Calculated properties

| Formula | Space group | System | Functional | Remark | Substitution energy E$_{sub}$ [eV] |
|---|---|---|---|---|---|
| Ca$_{2}$Ni$_{3}$GaSi$_{4}$ | C222 | Pd$_{Ni}$ defect (4-fold site), substituted fraction x = 1/9 | GGA-PBEsol | doubtful: it relaxed to a cell whose proportions differ from the given one's by over 8% | -0.62 |